compound & system & theory & remark & E$_{b}$ (positive if bound) relative to an isolated CH$_{3}$ radical at fixed charge 0 [eV] & binding energy (positive if bound) relative to a free CH3 radical (Fermi level at the VBM of 4H-SiC) [eV] & binding energy (positive if bound) relative to a free CH3 radical (Fermi level at mid-gap of 4H-SiC) [eV] & binding energy (positive if bound) relative to a free CH3 radical (Fermi level at the CBM of 4H-SiC) [eV] \\
\hline
CH$_{3}$-treated Si dangling bond (C3 back-bonded) near the SiO$_{2}$/4H-SiC interface on the polar faces & d = 0.8 Å into 4H-SiC, interface 1: SiO$_{2}$/Si-face 4H-SiC(0001) & HISS & one site in one model; the site was built around H, so may be tight; a lower structure may be missing; its depth differs with its charge; not checked against measurements & 1.66 & -0.33 & 1.50 & 1.52 \\